First-principles data

crystal; space group; system; method; remark; result
Na2HgSiS3Se; Cm, No. 8; -; r²SCAN; -; m_e* 0.24 m_0
InSbS3; C2/m, No. 12; +1% (100) biaxial strain; rVV10; -; mean atomic volume 25.6 Å³/atom
stannite-type Cu2CdSiTe4; -; +3% (110) biaxial strain; GW (G0W0@HSE06); -; calculated band gap 0.84 eV
V4GaSiC2; P-6m2, No. 187; -; HSE06; without LO-TO splitting; highest optical phonon frequency at Γ 695 cm⁻¹
TaIr; P4/mmm, No. 123; -; vdW-DF3-opt2; doubtful: it includes the strain energy of another functional's geometry; heat of formation -0.59 eV atom⁻¹
CdGaAlSe3Te; P1, No. 1; -; MACE-MPA-0 (machine-learned potential); -; heat of formation -0.66 eV atom⁻¹
RbNa2P; Pmmn, No. 59; keeping the CsNa2P lattice; r²SCAN; -; lowest optical phonon frequency at Γ (imaginary shown as negative) 47.32 cm⁻¹
Au7Rh; Fm-3m, No. 225; keeping the Ir7Rh lattice; r²SCAN; -; calculated band gap 0.00 eV